DFT results

Within transition-state theory on rev-vdW-DF2//r²SCAN+rVV10, the reaction SiH4(g) + H* → SiH3* + H2(g) (exchange with a surface group; the molecule's Si atom gives one of its own H atoms to the leaving group, and takes the surface's) at a surface Si atom on H-covered Si(111) (1.15 nm² cell) (remark: not checked against measurements) is found to have a log10 of the reaction rate per free site in s⁻¹ from the gas at 1 Torr and 400 °C of -9.9, a log10 of the reaction rate per free site in s⁻¹ from the gas at 1 Torr and 600 °C of -6.2, a log10 of the reaction rate per free site in s⁻¹ from the gas at 1 Torr and 800 °C of -3.8 and a log10 of the reaction rate per free site in s⁻¹ from the gas at 1 Torr and 1000 °C of -2.1.